r²SCAN+SOC run on W4PtCuAl10 (space group I4/mmm), aluminum-site iron (next to 8 Al and 4 W), 10% Fe substitution finished: electronic DOS in a window of about ±0.4 eV centered on the Fermi energy = 0.438 states/eV per atom, net spin magnetization integrated over the cell = 4.526 μB, largest local spin magnetic moment μ_spin = 3.057 μB, magnitude of the largest atomic orbital magnetic moment = 0.086 μB
PBEsol run on Sc4AsSbBi2 (space group P2/m), P substituting for Bi (site 1 of 2), 1 in 8 finished: electronic DOS in a window of about ±0.4 eV centered on the Fermi energy = 0.250 states/eV per atom
r²SCAN+SOC run on Y8CN3 (space group R-3m), La substituting for Y (next to 3 N), 1 in 32 finished: electronic DOS in a window of about ±0.4 eV centered on the Fermi energy = 0.700 states/eV per atom
AM05 run on TaNb14Sb (space group P4/mmm), neutral niobium vacancy defect (site 1 of 5), cell size N_atoms = 32 finished: electronic DOS in a window of about ±0.4 eV centered on the Fermi energy = 1.151 states/eV per atom
r²SCAN run on VPt12Pd3 (space group P4/mmm) finished: electronic DOS in a window of about ±0.4 eV centered on the Fermi energy = 1.299 states/eV per atom
r²SCAN run on Fe16IrAu (space group C2/m) finished: electronic DOS in a window of about ±0.4 eV centered on the Fermi energy = 0.553 states/eV per atom, spin polarisation of the electronic states near the Fermi level = -47.45 %, largest local spin magnetic moment μ_spin = 2.775 μB
r²SCAN run on Au3InGaSn (space group P2_1/m), neutral tin antisite on the gallium site, cell size N_atoms = 24 finished: electronic DOS in a window of about ±0.4 eV centered on the Fermi energy = 0.331 states/eV per atom
HSE06 run on Au10Zn2Bi (space group P-1), neutral Au vacancy (14-fold site), 26-atom cell finished: electronic DOS in a window of about ±0.4 eV centered on the Fermi energy = 0.273 states/eV per atom
rSCAN run on layered perovskite Sr2MoO4 (space group I4/mmm) finished: electronic DOS in a window of about ±0.4 eV centered on the Fermi energy = 0.355 states/eV per atom
PBEsol run on MgYIr4 (space group F-43m) finished: electronic DOS in a window of about ±0.4 eV centered on the Fermi energy = 0.802 states/eV per atom
HSE06 run on Ca2Ag4ZnAl3 (space group P-4m2) finished: electronic DOS in a window of about ±0.4 eV centered on the Fermi energy = 0.437 states/eV per atom
WC run on ScHf3Zn8 (space group P3m1) finished: electronic DOS in a window of about ±0.4 eV centered on the Fermi energy = 0.875 states/eV per atom